Simulation summary

## cubic ordered Mg0.125Zn0.875Se (space group F-43m), tantalum interstitial defect, chemically ordered alloy
DD-RSH-CAM results
remark: a lower state may be missing; a further charge may be stable; this method missed its lab check
lowest stable charge state: 0.00 e

## hexagonal La2O3 (space group P-3m1), copper substitutional on lanthanum
DFT-HSE06 results
remark: a charge may not be stable; a lower state may be missing; a further charge may be stable; this method missed its lab check
lowest stable charge state: -4 e

## tetragonal ordered Ga0.5Al0.5Sb (space group P-4m2), chromium substitutional on gallium, chemically ordered alloy
DFT-HSE06 results
remark: a charge may not be stable; this method missed its lab check
lowest stable charge state: -2 e

## cubic ordered Mg0.75Cd0.25Te (space group P-43m), cobalt substitutional on cadmium, chemically ordered alloy
r²SCAN+rVV10 with HSE06 band edges results
remark: this method missed its lab check
lowest stable charge state: -1 e

## zinc blende CdTe (space group F-43m), iridium substitutional on cadmium
DD-RSH-CAM results
remark: a further charge may be stable
lowest stable charge state: -1 e

## baddeleyite (O2Zr), tantalum interstitial defect
r²SCAN with HSE06 band edges results
remark: a lower state may be missing
lowest stable charge state: -1 e

## tetragonal ordered In0.5Al0.5P (space group P-4m2), arsenic interstitial defect
r²SCAN with HSE06 band edges results
remark: a lower state may be missing; a further charge may be stable
lowest stable charge state: -1 e

## ordered Hf0.5Zr0.5O2 (space group P-1), tungsten interstitial defect, chemically ordered alloy
DD-RSH-CAM results
remark: a lower state may be missing; this method missed its lab check
lowest stable charge state: -2 e

## wurtzite BeO, silver substitutional on beryllium
DFT-HSE06 results
lowest stable charge state: -3 e

## Ge4Se3S (space group P-1), W on Ge's site, an ordered alloy, on the 2i site with 1 S + 2 Se neighbours at a mean 2.53 Å
DD-RSH-CAM results
remark: a charge may not be stable
lowest stable charge state: -2 e

## alpha-GeSe, scandium substitutional on germanium
DD-RSH-CAM results
remark: a charge may not be stable; this method missed its lab check
lowest stable charge state: -1 e

## Al2MgO4 spinel (space group Fd-3m), rhenium substitutional on aluminum
DD-RSH-CAM results
lowest stable charge state: -2 e